Q: What does LAK ΔSCF on r2SCAN geometries give for a Zn atom (with a share of the trapped electrons; neighbours O at 1.94, 1.97 and 2.07 Å; nearest metal Zn at 2.51 Å; 1.54 Å from the defect) at an O vacancy (charge 0; the missing O was bonded to 2 In and 2 Zn; nearest metals Zn at 1.5 Å, Zn at 1.6 Å, In at 2.3 Å, In at 2.6 Å and Zn at 2.9 Å) in a-InZnO (In:Zn = 1:2) (remark: not checked against measurements; a learned potential made the glass)?
A: The core-level Zn 2p binding-energy shift (relative to its element's mean in the defect-free film) is 0.19 eV.